Calculated properties

Compound & System & Functional & Share of the assigned vibration in the band [%] \\
\hline
α-cristobalite SiO$_2$(101) surface with 4.9 single silanol groups per nm² & band of the bend of OH bonded to Si (mixed with the Si-O stretch of OH bonded to Si; motion of the slab's own bonds; one mode per cell) at the reacting site before the step O-SiMe3* + SiH(NMe2)3 → O-SiH(NMe2)2* + SiMe3(NMe2) (earlier: SiMe3(NMe2) binds at O-H and loses NMe2 as HNMe2), cell covering 1.6 square nanometres & r2SCAN+rVV10 & 63 \\